First-principles data

With PET-OMat-S (machine-learned potential), we obtain for monoclinic ordered SnSe₀.₇₅S₀.₂₅ in Cm, no. 8 an atomic volume of 34.9 Å3/atom.

With GFN1-xTB (tight binding), we obtain for monoclinic ordered MoS₁.₂Se₀.₈ in Cm, no. 8 (remark: doubtful: it relaxed to a cell whose proportions differ from the given one's by over 8%) an atomic volume of 18.6 Å3/atom.